compound, space group, functional, result
Ag₂CuTe₂S₆, C2/m, DFT-r2SCAN, n(Te 5p) per atom summed over filled states 3.0; n(S 3p) per atom summed over filled states 4.7; mean energy of the filled sulfur 3p states measured from the Fermi level -3.36 eV
cesium samarium zinc telluride CsSmZnTe₃, Cmcm, r²SCAN+rVV10, n(Cs 5p) per atom summed over filled states 6.0; DOS-weighted average of E − E_VBM over occupied Cs 5p states -8.49 eV; n(Sm 5d) per atom summed over filled states 2.0; n(Zn 3d) per atom summed over filled states 10; DOS-weighted average of E − E_VBM over occupied Zn 3d states -6.91 eV; n(Te 5s) per atom summed over filled states 1.8
pyrochlore Y₂Pt₂O₇, -, DFT-r2SCAN, n(Y 4d) per atom summed over filled states 1.1; DOS-weighted average of E − E_VBM over occupied Y 4d states -3.78 eV; n(Pt 5d) per atom summed over filled states 7.6; DOS-weighted average of E − E_VBM over occupied Pt 5d states -3.57 eV; n(O 2p) per atom summed over filled states 4.9; DOS-weighted average of E − E_VBM over occupied O 2p states -3.55 eV
Cs₂NpBr₅Cl, I4mm, r²SCAN+U, n(Cs 5p) per atom summed over filled states 6.0; DOS-weighted average of E − E_VBM over occupied Cs 5p states -6.62 eV; n(Np 6d) per atom summed over filled states 2.3; n(Np 5f) per atom summed over filled states 3.8; DOS-weighted average of E − E_VBM over occupied Np 5f states -0.74 eV; n(Br 4p) per atom summed over filled states 5.4
intermetallic ScMgSn₃, Pbcm, DFT-r2SCAN, n(Sc 3d) per atom summed over filled states 2.0; mean energy of the filled scandium 3d states measured from the Fermi level -1.64 eV; n(Sn 5s) per atom summed over filled states 1.6; mean energy of the filled tin 5s states measured from the Fermi level -7.23 eV; n(Sn 5p) per atom summed over filled states 2.9; mean energy of the filled tin 5p states measured from the Fermi level -2.88 eV
platinum tin germanide Pt₅SnGe, P4/mmm, DFT-r2SCAN, n(Pt 5d) per atom summed over filled states 9.1; mean energy of the filled platinum 5d states measured from the Fermi level -3.50 eV; n(Sn 5s) per atom summed over filled states 1.4; mean energy of the filled tin 5s states measured from the Fermi level -8.47 eV; n(Sn 5p) per atom summed over filled states 2.5; mean energy of the filled tin 5p states measured from the Fermi level -5.33 eV
rhodium tin arsenide Rh₄SnAs₃, Imm2, DFT-r2SCAN, n(As 4s) per atom summed over filled states 1.6; mean energy of the filled arsenic 4s states measured from the Fermi level -12.21 eV; n(As 4p) per atom summed over filled states 3.3; mean energy of the filled arsenic 4p states measured from the Fermi level -4.74 eV
ordered TiGe₀.₅Si₁.₅, C222₁, DFT-r2SCAN, n(Ti 3d) per atom summed over filled states 3.1; mean energy of the filled titanium 3d states measured from the Fermi level -1.86 eV; n(Ge 4s) per atom summed over filled states 1.4; mean energy of the filled germanium 4s states measured from the Fermi level -8.68 eV; n(Ge 4p) per atom summed over filled states 2.8; mean energy of the filled germanium 4p states measured from the Fermi level -4.02 eV
GdPtAl, Pnma, DFT-r2SCAN, n(Al 3p) per atom summed over filled states 2.2; mean energy of the filled aluminum 3p states measured from the Fermi level -3.07 eV
intermetallic Ca₃Rh₂Sn₇, Cmmm, DFT-r2SCAN, n(Rh 4d) per atom summed over filled states 8.6; mean energy of the filled rhodium 4d states measured from the Fermi level -2.64 eV; n(Sn 5s) per atom summed over filled states 1.5; mean energy of the filled tin 5s states measured from the Fermi level -7.40 eV; n(Sn 5p) per atom summed over filled states 2.9; mean energy of the filled tin 5p states measured from the Fermi level -2.84 eV
LaRuPtGa2, P4/nmm, DFT-r2SCAN, n(Pt 5d) per atom summed over filled states 9.0; mean energy of the filled platinum 5d states measured from the Fermi level -3.54 eV; n(Ga 4s) per atom summed over filled states 1.2; mean energy of the filled gallium 4s states measured from the Fermi level -6.68 eV; n(Ga 4p) per atom summed over filled states 2.0; mean energy of the filled gallium 4p states measured from the Fermi level -3.12 eV
intermetallic Y₂Ru₃Rh, R3̄m, DFT-r2SCAN, n(Y 4d) per atom summed over filled states 2.0; mean energy of the filled yttrium 4d states measured from the Fermi level -2.30 eV; n(Ru 4d) per atom summed over filled states 7.3; mean energy of the filled ruthenium 4d states measured from the Fermi level -2.49 eV; n(Rh 4d) per atom summed over filled states 8.3; mean energy of the filled rhodium 4d states measured from the Fermi level -2.46 eV
rock-salt BaO, Fm-3m, DFT-r2SCAN, n(Ba 5p) per atom summed over filled states 6.0; DOS-weighted average of E − E_VBM over occupied Ba 5p states -11.08 eV; n(O 2p) per atom summed over filled states 5.5; DOS-weighted average of E − E_VBM over occupied O 2p states -0.93 eV
C9H13AgBr2N4S, P-1, r²SCAN+rVV10, n(Ag 4d) per atom summed over filled states 9.9; DOS-weighted average of E − E_VBM over occupied Ag 4d states -2.24 eV; n(C 2p) per atom summed over filled states 2.7; DOS-weighted average of E − E_VBM over occupied C 2p states -6.35 eV; n(N 2p) per atom summed over filled states 2.9; DOS-weighted average of E − E_VBM over occupied N 2p states -6.74 eV
strontium nickel zinc antimonide Sr₂Ni₄ZnSb₃, P4̄m2, DFT-r2SCAN, n(Ni 3d) per atom summed over filled states 9.0; mean energy of the filled nickel 3d states measured from the Fermi level -1.69 eV; n(Zn 3d) per atom summed over filled states 10; mean energy of the filled zinc 3d states measured from the Fermi level -7.46 eV; n(Sb 5s) per atom summed over filled states 1.7; mean energy of the filled antimony 5s states measured from the Fermi level -10.03 eV
Ba₃V₄(PO₄)₆, P2₁, r²SCAN+U, n(O 2p) per atom summed over filled states 5.1; DOS-weighted average of E − E_VBM over occupied O 2p states -4.47 eV
cesium potassium magnesium hydride Cs₂KMg₂H₇, I4/mmm, DFT-r2SCAN, n(Cs 5p) per atom summed over filled states 6.0; DOS-weighted average of E − E_VBM over occupied Cs 5p states -8.07 eV; n(K 3p) per atom summed over filled states 6.0; DOS-weighted average of E − E_VBM over occupied K 3p states -12.68 eV; n(H 1s) per atom summed over filled states 1.6; DOS-weighted average of E − E_VBM over occupied H 1s states -1.46 eV
Ga2SnCl8, C2/m, r²SCAN+rVV10, n(Cl 3p) per atom summed over filled states 5.4; DOS-weighted average of E − E_VBM over occupied Cl 3p states -2.12 eV
gallium chromium telluride GaCr₂Te₄, Fd3̄m, r²SCAN+rVV10, n(Ga 4s) per atom summed over filled states 1.3; mean energy of the filled gallium 4s states measured from the Fermi level -7.33 eV; n(Ga 4p) per atom summed over filled states 1.8; n(Cr 3d) per atom summed over filled states 4.9; mean energy of the filled chromium 3d states measured from the Fermi level -2.62 eV; n(Te 5s) per atom summed over filled states 1.7
Ba2SnS3F2, Pnma, DFT-r2SCAN, n(S 3p) per atom summed over filled states 4.9; DOS-weighted average of E − E_VBM over occupied S 3p states -1.29 eV; n(F 2p) per atom summed over filled states 5.8; DOS-weighted average of E − E_VBM over occupied F 2p states -3.45 eV
intermetallic La₄Pd₁₂Al, Im3̄m, DFT-r2SCAN, n(Al 3p) per atom summed over filled states 2.1; mean energy of the filled aluminum 3p states measured from the Fermi level -3.19 eV
ordered ZnTe₀.₁₂₅Se₀.₈₇₅, F4̄3m, DFT-r2SCAN, n(Zn 3d) per atom summed over filled states 10; DOS-weighted average of E − E_VBM over occupied Zn 3d states -6.58 eV; n(Te 5s) per atom summed over filled states 1.9; DOS-weighted average of E − E_VBM over occupied Te 5s states -10.90 eV; n(Te 5p) per atom summed over filled states 5.1; DOS-weighted average of E − E_VBM over occupied Te 5p states -2.06 eV
CuSeO₄, P1̄, r²SCAN+U, n(Cu 3d) per atom summed over filled states 9.2; DOS-weighted average of E − E_VBM over occupied Cu 3d states -3.22 eV; n(Se 4p) per atom summed over filled states 1.4; DOS-weighted average of E − E_VBM over occupied Se 4p states -5.82 eV; n(O 2p) per atom summed over filled states 4.9; DOS-weighted average of E − E_VBM over occupied O 2p states -2.74 eV
Rb₃AuBrCl, P2₁/m, r²SCAN+rVV10, n(Rb 4p) per atom summed over filled states 6.0; DOS-weighted average of E − E_VBM over occupied Rb 4p states -9.86 eV; n(Au 5d) per atom summed over filled states 10; DOS-weighted average of E − E_VBM over occupied Au 5d states -1.13 eV; n(Br 4p) per atom summed over filled states 5.8; DOS-weighted average of E − E_VBM over occupied Br 4p states -1.09 eV
silver bismuth tin telluride Ag₃Bi₂SnTe₆, C2/m, r²SCAN+rVV10, n(Ag 4d) per atom summed over filled states 9.9; mean energy of the filled silver 4d states measured from the Fermi level -4.29 eV; n(Bi 6s) per atom summed over filled states 2.0; mean energy of the filled bismuth 6s states measured from the Fermi level -11.05 eV; n(Bi 6p) per atom summed over filled states 2.6; n(Sn 5s) per atom summed over filled states 1.8
Nb5Se2S2, C2/m, DFT-r2SCAN, n(Nb 4d) per atom summed over filled states 4.3; mean energy of the filled niobium 4d states measured from the Fermi level -3.05 eV; n(Se 4p) per atom summed over filled states 4.3; mean energy of the filled selenium 4p states measured from the Fermi level -5.19 eV; n(S 3p) per atom summed over filled states 4.3; mean energy of the filled sulfur 3p states measured from the Fermi level -5.83 eV
C₁₀H₆O₄N₄, Fmmm, r²SCAN+rVV10, n(N 2p) per atom summed over filled states 3.3; DOS-weighted average of E − E_VBM over occupied N 2p states -6.32 eV
intermetallic ScPt₅, P6̄2m, DFT-r2SCAN, n(Sc 3d) per atom summed over filled states 1.8; mean energy of the filled scandium 3d states measured from the Fermi level -2.95 eV; n(Pt 5d) per atom summed over filled states 9.0; mean energy of the filled platinum 5d states measured from the Fermi level -3.26 eV
rubidium cerium thorium selenide Rb₃Ce₂ThSe₆, C2/m, r²SCAN+rVV10, n(Th 5f) per atom summed over filled states 0.6; mean energy of the filled thorium 5f states measured from the Fermi level -3.38 eV; n(Se 4p) per atom summed over filled states 4.8; mean energy of the filled selenium 4p states measured from the Fermi level -3.90 eV
lanthanum yttrium palladium selenide LaYPdSe₃, P2₁/m, DFT-r2SCAN, n(La 5d) per atom summed over filled states 1.8; n(La 4f) per atom summed over filled states 0.2; DOS-weighted average of E − E_VBM over occupied La 4f states -2.05 eV; n(Y 4d) per atom summed over filled states 1.9; n(Pd 4d) per atom summed over filled states 9.3; DOS-weighted average of E − E_VBM over occupied Pd 4d states -2.15 eV
Sc5Zn, C2/m, DFT-r2SCAN, n(Sc 3d) per atom summed over filled states 1.9; mean energy of the filled scandium 3d states measured from the Fermi level -0.92 eV; n(Zn 3d) per atom summed over filled states 9.9; mean energy of the filled zinc 3d states measured from the Fermi level -7.16 eV
Cs2NaTl3I6, C2/m, r²SCAN+rVV10, n(Cs 5p) per atom summed over filled states 6.0; DOS-weighted average of E − E_VBM over occupied Cs 5p states -7.39 eV; n(Tl 6s) per atom summed over filled states 2.0; DOS-weighted average of E − E_VBM over occupied Tl 6s states -3.80 eV; n(Tl 6p) per atom summed over filled states 0.9; n(I 5p) per atom summed over filled states 5.5